DFT results

We ran r²SCAN on Rh as a dilute alloying solute in chromium (Cr) (space group Pm-3n) and found that its change of volume by one atom of Rh on Cr's site is 2.6 Å³.